Calculated properties

1. amorphous In-Ga oxide (In:Ga = 1:5), Ga atom (neighbours O at 1.84, 1.87 and 1.87 Å; H at 1.62 Å; nearest metal Ga at 2.78 Å; 1.62 Å from the defect) at an O vacancy holding one H (charge +1; as H on metal; the missing O was bonded to 1 In and 2 Ga; nearest metals Ga at 1.9 Å, Ga at 2.1 Å, In at 2.2 Å, Ga at 3.6 Å and Ga at 3.6 Å): LAK on r2SCAN geometries (remark: such values missed their lab check; a learned potential made the glass) ⁷¹Ga quadrupole coupling constant (C_Q) -13.1 MHz, η (EFG) 0.84
2. amorphous Ga-Zn oxide (Ga:Zn = 1:1), Ga atom (bonded to 4 O; 3.97 Å from the defect) at interstitial H (charge +1; as a hydroxyl; nearest metals Ga at 2.4 Å, Zn at 2.6 Å, Zn at 2.6 Å, Ga at 2.6 Å and Zn at 2.7 Å): HSE06 on r2SCAN geometries (remark: such values missed their lab check; a learned potential made the glass) ⁷¹Ga quadrupole coupling constant (C_Q) -6.4 MHz
3. amorphous indium gallium zinc oxide with an atomic ratio of In:Ga:Zn = 3:2:1, Ga atom (bonded to 4 O; 3.53 Å from the defect) at an O vacancy (charge +2; the missing O was bonded to 1 In, 2 Ga and 1 Zn; nearest metals In at 2.3 Å, Ga at 2.3 Å, Ga at 2.4 Å, Zn at 2.9 Å and Ga at 3.0 Å): HSE06 on r2SCAN geometries (remark: such values missed their lab check; a learned potential made the glass) ⁷¹Ga quadrupole coupling constant (C_Q) 12.1 MHz
4. amorphous In-Ga-O with In:Ga = 1:2, Ga atom (bonded to 5 O; 3.73 Å from the defect) at interstitial H (charge -1; as a hydroxyl; nearest metals Ga at 2.3 Å, In at 2.5 Å, In at 2.5 Å, In at 2.8 Å and Ga at 3.1 Å): LAK on r2SCAN geometries (remark: such values missed their lab check; a learned potential made the glass; metals trap two of the electrons, and in HSE06 such forms are almost never as stable as charge +1; includes a lasting rearrangement of the glass) ⁷¹Ga quadrupole coupling constant (C_Q) -20.9 MHz
5. low-density amorphous structure of InGaZnO4 at 5.24 grams per cubic centimetre, Ga atom (bonded to 5 O; to 4 O without the defect; 3.96 Å from the defect) at an O vacancy holding two H (charge 0; as two H on metals; the missing O was bonded to 1 In, 1 Ga and 1 Zn; nearest metals Ga at 1.7 Å, Zn at 2.0 Å, In at 2.6 Å, Zn at 3.0 Å and In at 3.6 Å): r2SCAN (remark: such values missed their lab check; a learned potential made the glass; includes a lasting rearrangement of the glass; the sign means little, as η is near 1) ⁷¹Ga quadrupole coupling constant (C_Q) -22.8 MHz, η (EFG) 0.98
6. amorphous Ga-Zn-O with Ga:Zn = 5:1, Ga atom (bonded to 6 O; 3.69 Å from the defect) at interstitial H (charge -1; as a hydroxyl; nearest metals Ga at 2.4 Å, Ga at 2.5 Å, Ga at 2.6 Å, Ga at 3.1 Å and Ga at 3.2 Å): HSE06 on r2SCAN geometries (remark: such values missed their lab check; a learned potential made the glass; metals trap two of the electrons; includes a lasting rearrangement of the glass) ⁷¹Ga quadrupole coupling constant (C_Q) 20.2 MHz
7. amorphous Ga2O3 (a-Ga2O3), Ga atom (bonded to 5 O at 1.91 to 1.99 Å), defect-free, quenched sample 8: r2SCAN (remark: such values missed their lab check; a learned potential made the glass) ⁷¹Ga quadrupole coupling constant (C_Q) 25.7 MHz, η (EFG) 0.18
8. amorphous Ga-Zn oxide (Ga:Zn = 2:1), Ga atom (bonded to 4 O; 3.42 Å from the defect) at an O vacancy with one H 2.8 Å away (charge -1; as H on metal; the missing O was bonded to 2 Ga and 1 Zn; the metals nearest to the vacant site are Ga at 1.5 Å, Ga at 1.5 Å, Zn at 2.6 Å, Ga at 3.5 Å and Zn at 3.5 Å): HSE06 on r2SCAN geometries (remark: such values missed their lab check; a learned potential made the glass; metals trap two of the electrons) ⁷¹Ga quadrupole coupling constant (C_Q) -22.0 MHz